Calculated properties

[ωB97M-V without VV10//ωB97X-D3(BJ)] gaseous SO(OH)2, name: sulfurous acid (remark: not checked against measurements): mean static electronic polarizability = 5.17 Å³